Within r2SCAN+D4, Zn2Mg3CdSe6 (P3m1) is found to have an average electron effective mass of 0.16 m0.
the SnGaTe2 (110) surface (P4/mmm) (9.1 Å thick film) was studied in DFT (PBEsol), where its calculated energy band gap equals 0.00 eV.